Simulation summary

Compound  Case  Functional  Remark  Result
gaseous ScF  name: scandium monofluoride  PBE0-D3(BJ)//ωB97X-D3(BJ)  not checked against measurements  E(neutral) − E(anion) with both at the neutral equilibrium geometry 0.84 eV; EA_ad 0.89 eV; VDE of the anion 1.01 eV
gaseous GaI3  name: gallium triiodide  PBE0-D3(BJ)//ωB97X-D3(BJ)  not checked against measurements; probably a little low, as the bonds to iodine come out too short  E(neutral) − E(anion) with both at the neutral equilibrium geometry 1.02 eV; VDE of the anion 2.99 eV
gaseous SeHI  name: hydridoiodoselenium  B2GP-PLYP-D3(BJ)//ωB97X-D3(BJ)  not checked against measurements; probably a little low, as the bonds to iodine come out too short  E(neutral) − E(anion) with both at the neutral equilibrium geometry 0.77 eV; VDE of the anion 2.68 eV
gaseous SiS2  name: silicon disulfide  CCSD(T)//ωB97X-D3(BJ)  not checked against measurements  E(neutral) − E(anion) with both at the neutral equilibrium geometry 0.66 eV; EA_ad 1.81 eV; VDE of the anion 2.60 eV
gaseous MoCl(PMe3)  name: chloro(trimethylphosphine)molybdenum  B2GP-PLYP-D3(BJ)//ωB97X-D3(BJ)  not checked against measurements; spin-contaminated; an electronic state is unsure  E(neutral) − E(anion) with both at the neutral equilibrium geometry 0.12 eV; EA_ad 0.16 eV; VDE of the anion 0.21 eV
gaseous Ta(OMe)2  name: dimethoxotantalum  B2GP-PLYP-D3(BJ)//ωB97X-D3(BJ)  not checked against measurements; a ground state's spin is unsure; spin-contaminated  E(neutral) − E(anion) with both at the neutral equilibrium geometry 0.11 eV; EA_ad 0.22 eV; VDE of the anion 0.38 eV
gaseous OsI3  name: osmium triiodide  PBE0-D3(BJ)//ωB97X-D3(BJ)  not checked against measurements; probably a little low, as the bonds to iodine come out too short  E(neutral) − E(anion) with both at the neutral equilibrium geometry 2.68 eV; VDE of the anion 3.43 eV
gaseous ZrH2  name: zirconium dihydride  B2GP-PLYP-D3(BJ)//ωB97X-D3(BJ)  not checked against measurements; spin-contaminated  E(neutral) − E(anion) with both at the neutral equilibrium geometry 0.50 eV; EA_ad 0.58 eV; VDE of the anion 0.62 eV
gaseous InClI  name: chloroiodoindium  CCSD(T)//ωB97X-D3(BJ)  not checked against measurements; probably a little low, as the bonds to iodine come out too short  E(neutral) − E(anion) with both at the neutral equilibrium geometry 2.70 eV; VDE of the anion 3.62 eV
gaseous AlI3  name: aluminium triiodide  B2GP-PLYP-D3(BJ)//ωB97X-D3(BJ)  not checked against measurements  E(neutral) − E(anion) with both at the neutral equilibrium geometry 0.24 eV; EA_ad 1.70 eV; VDE of the anion 2.60 eV
gaseous ZrI3  name: zirconium triiodide  ωB97M-V//ωB97X-D3(BJ)  not checked against measurements; probably a little low, as the bonds to iodine come out too short  E(neutral) − E(anion) with both at the neutral equilibrium geometry 1.55 eV
gaseous CrO2Br  name: bromodioxochromium  B2GP-PLYP-D3(BJ)//ωB97X-D3(BJ)  not checked against measurements; spin-contaminated  E(neutral) − E(anion) with both at the neutral equilibrium geometry 2.56 eV; EA_ad 3.03 eV